DFT results

monoclinic HfO2 (space group No. 14), hydrogen interstitial, M_tot = 1 μ_B at q = 0, M_tot = 0 μ_B at q = -1 by HISS (remark: one charge is never the lowest (negative U)) → ΔQ (0/-1) 3.64 amu^½ Å, largest single-atom relaxation between charge states 0 and -1 0.62 angstrom